compound; symmetry; system; functional; average electron effective mass [m_e]
Cs₃Rb₃TeSe₅; P31m; superlattice period 1 + 1; PBEsol; 0.25